Computed values

formula & space group & functional & result \\
\hline
Cs$_2$ZnPbCl$_6$ & Fm$\bar{3}$m, no. 225 & HSE06 hybrid DFT & density 4.083 g/cm³; mean distance to the nearest neighbour 2.784 Å; lattice constant a 10.69 Å; mean distance from the Zn site to its 6 nearest neighbours 2.487 Å \\
SrPbF$_4$ & R$\bar{3}$m, no. 166 & r2SCAN meta-GGA & density 6.124 g/cm³; mean distance to the nearest neighbour 2.519 Å; lattice constant a 4.145 Å; lattice constant c 20.28 Å; mean distance from the Pb site to its 8 nearest neighbours 2.553 Å \\